DFT results

ordered Mg0.5Cd0.5Cl [P6_3/mmc] / optB86b-vdW / formation energy: -1.4 eV/atom
La2RuTiO6 [P4/mmm] / MACE-MPA-0 (machine-learned potential) / formation energy: -2.8 eV/atom
ordered Hf1.5Zr0.5C [Pm] / WC (remark: doubtful: it includes the strain energy of another functional's geometry) / formation energy: -0.7 eV/atom
MgCu2HfTe4 [I-42m] / PET-OMat-S+D3(BJ) (machine-learned potential) / formation energy: -0.3 eV/atom
Cu2Pb2PBi3 [C2] / DFT-r2SCAN / formation energy: 0.2 eV/atom
HfZrNi4Si4 [Cmmm] / DFT-PBEsol / formation energy: -0.9 eV/atom
lanthanum yttrium oxide [Imma] / TPSS (remark: doubtful: it includes the strain energy of another functional's geometry) / formation energy: -3.5 eV/atom
rock-salt ScBi [Fm-3m] / DFT-r2SCAN / formation energy: -0.9 eV/atom